First-principles data

formula & symmetry & case & theory & remark & result \\
\hline
Ti3Fe2Ni & P4/mmm & - & vdW-DF2 & - & DOS within ~0.4 eV of E_F 0.990 states/eV per atom \\
V8Ni3Pd & C2/m & - & r2SCAN & - & DOS within ~0.4 eV of E_F 1.007 states/eV per atom; maximum phonon frequency at Γ (simulation cell) 325.8 cm^-1; mixing energy relative to V₂Pd and V₂Ni in the Fmmm structure 9.004 meV per atom \\
V3Cr2W7 & Immm & +3.6% biaxial strain in the (100) plane, other dimensions held & HSE12s & - & DOS within ~0.4 eV of E_F 0.478 states/eV per atom; strain-induced change in total energy 70.48 meV per atom; ⟨σ_∥⟩ (tension positive) 20.11 GPa \\
Mo1 Nb3 S8 & R3m, no. 160 & -1.5% biaxial strain parallel to (0001) & GFN1-xTB (tight binding) & doubtful: it relaxed to a cell whose proportions differ from the given one's by over 8% & DOS within ~0.4 eV of E_F 0.800 states/eV per atom; strain-induced change in total energy 3.896 meV per atom; ⟨σ_∥⟩ (tension positive) -2.674 GPa \\
rhombohedral perovskite LaCuO₃ & - & - & r2SCAN & - & DOS within ~0.4 eV of E_F 0.242 states/eV per atom \\
C1 N2 Nb2 W1 & Pm, no. 6 & - & HSE06 & - & DOS within ~0.4 eV of E_F 0.105 states/eV per atom \\
fluorite-type AuIn₂ & - & - & vdW-DF-cx & - & DOS within ~0.4 eV of E_F 0.328 states/eV per atom \\
In1 Pd9 Sb2 & P3̄m1, no. 164 & under +6.75% shear between [0001] and [11̄00] & r2SCAN+SOC & - & DOS within ~0.4 eV of E_F 0.365 states/eV per atom; strain-induced change in total energy 10.19 meV per atom; τ 2.832 GPa \\
Cu2 Ga1 Ni1 Pt2 & P2/m, no. 10 & - & HSE06 & - & DOS within ~0.4 eV of E_F 0.293 states/eV per atom; mixing energy relative to Ni₃Cu₂Ga and Pt₃Cu₂Ga in the Cmmm structure -27.52 meV per atom \\
Nb3 S5 Se3 Ti1 & P3m1, no. 156 & - & r2SCAN+rVV10 & - & DOS within ~0.4 eV of E_F 0.484 states/eV per atom; modulus of rigidity (Hill average) 25.25 GPa; Hill-averaged Young's modulus 63.37 GPa; C11 143.7 GPa; C12 35.07 GPa; C13 11.54 GPa \\
Pb5 Pt6 Sn1 & R32, no. 155 & - & PBEsol & - & DOS within ~0.4 eV of E_F 0.442 states/eV per atom; modulus of rigidity (Hill average) 34.35 GPa; Hill-averaged Young's modulus 93.91 GPa; maximum phonon frequency at Γ (simulation cell) 172.7 cm^-1; mixing energy relative to PtSn and PtPb in the P63/mmc structure 0.836 meV per atom; Voigt-Reuss-Hill Poisson ratio ν_VRH 0.367 \\
Al2 Co2 Si1 & C2/m, no. 12 & - & r2SCAN & - & DOS within ~0.4 eV of E_F 0.561 states/eV per atom \\